First-principles data

crystal	functional	remark	result
a-(HfO2)0.807(Al2O3)0.091(Ta2O5)0.045(ZrO2)0.057	r2SCAN+rVV10	a learned potential made the glass	density 8.43 g/cm³
amorphous Si73Ca19Y8 oxide	r2SCAN+rVV10	a learned potential made the glass	density 2.707 g/cm³; Young's modulus 67.221 GPa; mean coordination of the cations 4.556; mean bond length 1.886 Å; formation energy -3.119 eV/atom
a-(SiO2)0.851(Ta2O5)0.149	a learned potential	-	density 3.433 g/cm³; number density 63.487 atoms/nm³; mean coordination of the cations 4.291
amorphous Sn52In20W18Zn10 oxide	r2SCAN+rVV10	a learned potential made the glass	density 6.55 g/cm³